Within r2SCAN with spin–orbit coupling, holes in Li$_6$AsS$_5$I [Cc] is found to have a Seebeck coefficient at 600 K (doping 1e+18 per cm³) of 689 μV/K, a Seebeck coefficient at 600 K (doping 1e+19 per cm³) of 491 μV/K, a Seebeck coefficient at 600 K (doping 1e+20 per cm³) of 296 μV/K and a Seebeck coefficient at 600 K (doping 1e+21 per cm³) of 119 μV/K.
Within r2SCAN with spin–orbit coupling, holes in HfSc$_2$MgS$_6$ [R3] is found to have a Seebeck coefficient at 600 K (doping 1e+18 per cm³) of 621 μV/K, a Seebeck coefficient at 600 K (doping 1e+19 per cm³) of 425 μV/K, a Seebeck coefficient at 600 K (doping 1e+20 per cm³) of 244 μV/K and a Seebeck coefficient at 600 K (doping 1e+21 per cm³) of 114 μV/K.
Electron carriers in C3H8CaNO7P [P21] was studied in r2SCAN with spin–orbit coupling, where its Seebeck coefficient at 600 K (doping 1e+18 per cm³) equals -721 μV/K, its Seebeck coefficient at 600 K (doping 1e+19 per cm³) equals -522 μV/K, its Seebeck coefficient at 600 K (doping 1e+20 per cm³) equals -325 μV/K and its Seebeck coefficient at 600 K (doping 1e+21 per cm³) equals -132 μV/K.
Within r2SCAN with spin–orbit coupling, holes in InPS$_4$ [I$\bar{4}$] is found to have a Seebeck coefficient at 600 K (doping 1e+18 per cm³) of 677 μV/K, a Seebeck coefficient at 600 K (doping 1e+19 per cm³) of 479 μV/K, a Seebeck coefficient at 600 K (doping 1e+20 per cm³) of 288 μV/K and a Seebeck coefficient at 600 K (doping 1e+21 per cm³) of 135 μV/K.
Within r2SCAN with spin–orbit coupling, holes in In$_2$Sr$_3$P$_4$ [Pnnm] (remark: The undoped crystal's own electrons and holes change the coefficient by 10 μV/K or more up to 10¹⁸ per cm³ at 900 K, and the second set's often at heavier doping and lower temperature too. Those values hang on the gap, and on giving electrons and holes the same relaxation time. r2SCAN usually makes a gap too narrow. HSE06 gives these bands a gap of 1.33 eV) is found to have a Seebeck coefficient at 600 K (doping 1e+18 per cm³) of 569 μV/K, a Seebeck coefficient at 600 K (doping 1e+19 per cm³) of 374 μV/K, a Seebeck coefficient at 600 K (doping 1e+20 per cm³) of 196 μV/K and a Seebeck coefficient at 600 K (doping 1e+21 per cm³) of 77 μV/K.
Within r2SCAN with spin–orbit coupling, electrons in tetragonal ruthenium sesquisilicide (remark: The undoped crystal's own electrons and holes change the coefficient by 10 μV/K or more up to 10¹⁸ per cm³ at 600 K and up to 10¹⁹ at 900 K, and the second set's often at heavier doping and lower temperature too. Those values, of which some even have their sign reversed, hang on the gap, and on giving electrons and holes the same relaxation time. HSE06 gives these bands a gap of 0.87 eV) is found to have a Seebeck coefficient at 600 K (doping 1e+18 per cm³) of -272 μV/K, a Seebeck coefficient at 600 K (doping 1e+19 per cm³) of -462 μV/K, a Seebeck coefficient at 600 K (doping 1e+20 per cm³) of -277 μV/K and a Seebeck coefficient at 600 K (doping 1e+21 per cm³) of -114 μV/K.
Within r2SCAN with spin–orbit coupling, holes in tripotassium hydrogen diselenate [C2/c] (remark: The holes are so heavy that they may hop rather than move in bands, which the calculation assumes) is found to have a Seebeck coefficient at 600 K (doping 1e+18 per cm³) of 781 μV/K, a Seebeck coefficient at 600 K (doping 1e+19 per cm³) of 582 μV/K, a Seebeck coefficient at 600 K (doping 1e+20 per cm³) of 384 μV/K and a Seebeck coefficient at 600 K (doping 1e+21 per cm³) of 192 μV/K.
Holes in LaNbO4 [P2/c] was studied in r2SCAN with spin–orbit coupling, where its Seebeck coefficient at 600 K (doping 1e+18 per cm³) equals 741 μV/K, its Seebeck coefficient at 600 K (doping 1e+19 per cm³) equals 543 μV/K, its Seebeck coefficient at 600 K (doping 1e+20 per cm³) equals 348 μV/K and its Seebeck coefficient at 600 K (doping 1e+21 per cm³) equals 170 μV/K.
Within HSE06 with spin–orbit coupling, holes in In$_2$Te$_2$Se [Cc] is found to have a Seebeck coefficient at 600 K (doping 1e+18 per cm³) of 557 μV/K, a Seebeck coefficient at 600 K (doping 1e+19 per cm³) of 363 μV/K, a Seebeck coefficient at 600 K (doping 1e+20 per cm³) of 193 μV/K and a Seebeck coefficient at 600 K (doping 1e+21 per cm³) of 68 μV/K.
Within r2SCAN with spin–orbit coupling, holes in indium(I) iodide [Cmcm] is found to have a Seebeck coefficient at 600 K (doping 1e+18 per cm³) of 525 μV/K, a Seebeck coefficient at 600 K (doping 1e+19 per cm³) of 330 μV/K, a Seebeck coefficient at 600 K (doping 1e+20 per cm³) of 160 μV/K and a Seebeck coefficient at 600 K (doping 1e+21 per cm³) of 50 μV/K.
Electrons in Sc2TeS2 [Immm] was studied in HSE06 with spin–orbit coupling, where its Seebeck coefficient at 600 K (doping 1e+18 per cm³) equals -592 μV/K, its Seebeck coefficient at 600 K (doping 1e+19 per cm³) equals -395 μV/K, its Seebeck coefficient at 600 K (doping 1e+20 per cm³) equals -211 μV/K and its Seebeck coefficient at 600 K (doping 1e+21 per cm³) equals -86 μV/K.
Within r2SCAN with spin–orbit coupling, electrons in MgAgYTe$_3$ [P2$_1$/m] (remark: The undoped crystal's own electrons and holes change the coefficient by 10 μV/K or more up to 10¹⁹ per cm³ at 900 K, and the second set's often at heavier doping and lower temperature too. Those values hang on the gap, and on giving electrons and holes the same relaxation time. r2SCAN usually makes a gap too narrow. HSE06 gives these bands a gap of 0.89 eV) is found to have a Seebeck coefficient at 600 K (doping 1e+18 per cm³) of -486 μV/K, a Seebeck coefficient at 600 K (doping 1e+19 per cm³) of -298 μV/K and a Seebeck coefficient at 600 K (doping 1e+20 per cm³) of -118 μV/K.
Holes in stannite silver zinc tin sulfide was studied in r2SCAN with spin–orbit coupling (remark: The undoped crystal's own electrons and holes change the coefficient by 10 μV/K or more up to 10¹⁸ per cm³ at 600 K and up to 10¹⁹ at 900 K, and the second set's often at heavier doping and lower temperature too. Those values, of which some even have their sign reversed, hang on the gap, and on giving electrons and holes the same relaxation time. r2SCAN usually makes a gap too narrow. HSE06 gives these bands a gap of 1.34 eV), where its Seebeck coefficient at 600 K (doping 1e+18 per cm³) equals 655 μV/K, its Seebeck coefficient at 600 K (doping 1e+19 per cm³) equals 481 μV/K, its Seebeck coefficient at 600 K (doping 1e+20 per cm³) equals 288 μV/K and its Seebeck coefficient at 600 K (doping 1e+21 per cm³) equals 131 μV/K.
Within HSE06 with spin–orbit coupling, holes in ZrNa$_2$Se$_3$ [C2/m] is found to have a Seebeck coefficient at 600 K (doping 1e+18 per cm³) of 582 μV/K, a Seebeck coefficient at 600 K (doping 1e+19 per cm³) of 386 μV/K, a Seebeck coefficient at 600 K (doping 1e+20 per cm³) of 207 μV/K and a Seebeck coefficient at 600 K (doping 1e+21 per cm³) of 90 μV/K.
Holes in Bi$_2$CaBa$_2$ [Cmc2$_1$] was studied in r2SCAN with spin–orbit coupling (remark: The undoped crystal's own electrons and holes change the coefficient by 10 μV/K or more up to 10¹⁸ per cm³ at 900 K, and the second set's often at heavier doping and lower temperature too. Those values hang on the gap, and on giving electrons and holes the same relaxation time. r2SCAN usually makes a gap too narrow. HSE06 gives these bands a gap of 0.95 eV), where its Seebeck coefficient at 600 K (doping 1e+18 per cm³) equals 580 μV/K, its Seebeck coefficient at 600 K (doping 1e+19 per cm³) equals 384 μV/K, its Seebeck coefficient at 600 K (doping 1e+20 per cm³) equals 197 μV/K and its Seebeck coefficient at 600 K (doping 1e+21 per cm³) equals 60 μV/K.
Holes in tungsten trioxide [Cmcm] was studied in HSE06 with spin–orbit coupling, where its Seebeck coefficient at 600 K (doping 1e+18 per cm³) equals 783 μV/K, its Seebeck coefficient at 600 K (doping 1e+19 per cm³) equals 585 μV/K, its Seebeck coefficient at 600 K (doping 1e+20 per cm³) equals 386 μV/K and its Seebeck coefficient at 600 K (doping 1e+21 per cm³) equals 189 μV/K.